Calculated properties

With r2SCAN+rVV10, we obtain for a freestanding (001)-oriented HfO2 thin film 6 cation layers thick, cut from the ferroelectric orthorhombic Pca2_1 phase (polar axis c, with 1 × (3 O replaced by 2 N) on each face per 26 Å² cell, faces named by its polarization as cut) (remark: not checked against measurements; the film left that phase as it relaxed, and what it became depends on the search) an average bond length d_avg in cation layer 1 counted from the face on the positive side of the polarization of 2.083 Å, an average bond length d_avg in cation layer 2 counted from the face on the positive side of the polarization of 2.115 Å, an average bond length d_avg in cation layer 3 counted from the face on the positive side of the polarization of 2.129 Å, an average bond length d_avg in cation layer 4 counted from the face on the positive side of the polarization of 2.125 Å, an average bond length d_avg in cation layer 5 counted from the face on the positive side of the polarization of 2.123 Å and an average bond length d_avg in cation layer 6 counted from the face on the positive side of the polarization of 2.055 Å.
With r2SCAN+rVV10, we obtain for the reaction SiCl4(g) → SiCl3* + Cl* (dissociative adsorption) at two neighbouring atoms of a step's edge (bare Si and bare Si) on stepped Si(001)-(2×1) with nonrebonded SB steps, H-terminated except at the reaction site (4.73 nm² cell) (remark: not checked against measurements) a reactant adsorption energy (negative if bound) of -0.37 eV and an energy of reaction, from isolated reactants to product of -2.15 eV.
Calculations on the (V_Ga–H_i) defect complex in IGZO (P2/m) (Ga and Zn ordered in rows, charge -2, atom: O with 1 Ga at 1.81 Å and 2 Zn at 1.90 to 2.02 Å, 2.1 Å from the defect) with r2SCAN ΔSCF (remark: such values missed their lab check) yield an O 1s XPS chemical shift vs. the equivalent site in the defect-free crystal of -1.75 eV, an O 1s core-level binding energy shift relative to the average over O sites in the perfect crystal of -1.49 eV, an initial-state O 1s binding-energy shift with respect to the corresponding site in the pristine crystal of -1.75 eV and a final-state contribution to the O 1s core-level shift relative to the same site in the perfect crystal of 0.00 eV.
With r2SCAN on r2SCAN+rVV10 geometries, we obtain for an Al atom (bonded to 3 F, and to O of the surface) of intact adsorbed AlF3 on α-cristobalite SiO2(101) surface with 4.9 single silanol groups per nm² (coverage 0.61 per nm²) an atoms-in-molecules (AIM) charge on Al in the ground state of 2.51 e, a final-state Bader charge of Al, including the core-hole charge of 3.07 e and an extra electrons in the adsorbate's Bader volumes with the core hole relative to the ground state (overestimate of charge transfer) of 0.14.